- MgCdZn2O4 (space group Pm): MACE-MPA-0 (machine-learned potential) arithmetic mean of the Voigt and Reuss shear moduli 31.88 GPa, Young's modulus E in the Hill approximation 87.02 GPa, Poisson's ratio νH in the Hill approximation 0.365, longitudinal wave velocity of the polycrystalline aggregate 5.397 km/s, transverse sound velocity vt of the polycrystalline aggregate 2.490 km/s, θD^el 351.8 K
- TaNb₂VC₃ (space group R3m, No. 160): BLYP electronic density of states near the Fermi level (within about 0.2 eV) 0.479 states/eV per atom
- AgInSeS (space group I2₁2₁2₁, No. 24), lattice fixed to that of AgGaSeS: r²SCAN avg. NN distance rNN 2.437 Å, mean bond length between the In site and its 4 nearest neighbours 2.466 Å
- ZrSnS₄, nanosheet: GGA-PBE E_vac − E_CBM 6.27 eV